Calculated properties

crystal & space group & case & method & net spin moment [μB/atom] \\
\hline
MnPd$_2$O$_6$ & P$\bar{3}$1m, no. 162 & - & r2SCAN+rVV10 & 0.33 \\
TiMo$_2$SnS$_8$ & P2/m, no. 10 & - & r2SCAN+D3(BJ) & 0.27 \\
FeRh$_2$In & P4/mmm, no. 123 & uniaxial strain ∥ [100]: -4.5% & HSE06 & 1.28 \\
CrNiIrPt & Pmmm & - & r2SCAN+rVV10 & 0.73 \\